{"formula": "second transition state in the aqueous cleavage of the Si-N bond of Si(OSiH3)2(OH)-NHSiH3 (a cluster model of silicon oxynitride) by HF2⁻", "case": "3 further explicit waters, etchant at 1 mol/L, associative path; at this point: Si-N breaks", "xc": "ωB97M-V/SMD//B3LYP-D4", "Wiberg bond order (WBO) of the silicon–nitrogen bond to the leaving group": 0.17, "central Si atomic charge (IAO) [e]": 1.94, "partial charge on the leaving nitrogen from intrinsic atomic orbital analysis [e]": -0.98}
{"formula": "dmbd adsorbed on Ru(10-15)", "case": "dmbd: 2,3-dimethylbutadiene", "xc": "rev-vdW-DF2", "remark": "this method missed its lab check on binding energies", "Gibbs adsorption energy within the harmonic approximation at 200 °C and 10 Pa [eV]": -1.83, "Gibbs adsorption energy within the harmonic approximation at 300 °C and 10 Pa [eV]": -1.55, "Gibbs adsorption energy within the harmonic approximation at 400 °C and 10 Pa [eV]": -1.27}
{"formula": "SiCl₄ adsorbed at the bare (100) facet of TiC", "case": "associative (non-dissociative) adsorption at 0.82 nm⁻²", "xc": "r2SCAN+rVV10", "adsorption-induced deformation energy of the surface [eV]": 0.39, "molecular deformation energy on adsorption [eV]": 4.13, "adsorbate-surface interaction energy E_int at the adsorbed geometry [eV]": -6.16, "nonlocal vdW term of the adsorption energy [eV]": -0.62, "adsorption ΔZPE [eV]": 0.02, "highest adsorbate harmonic frequency [cm^-1]": 789}
{"formula": "gas-phase dissociation AlH(iBu)⁺ → Al(iBu)⁺ + H", "xc": "ωB97M-V//ωB97X-D3(BJ)", "remark": "not checked against measurements", "dissociation energy (T = 0 K) [eV]": 3.08}